Computed values

[PET-OMat-S (machine-learned potential)] rhombohedral Zr₂V₃W (#166): ΔEf = -0.03 eV per atom
[r²SCAN+rVV10] TaNbSe2S2 (Pm), 2 + 2 superlattice (remark: doubtful: it includes the strain energy of another functional's geometry): ΔEf = -1.09 eV per atom
[rSCAN] orthorhombic Pt₂Ag₅Au₅ (#47), 1 + 1 superlattice (remark: doubtful: it includes the strain energy of another functional's geometry): ΔEf = -0.05 eV per atom
[LDA] orthorhombic BaSrNi₂Zn₂Si₂Ge₂ (#21), 1 + 1 superlattice (remark: doubtful: it includes the strain energy of another functional's geometry): ΔEf = -0.44 eV per atom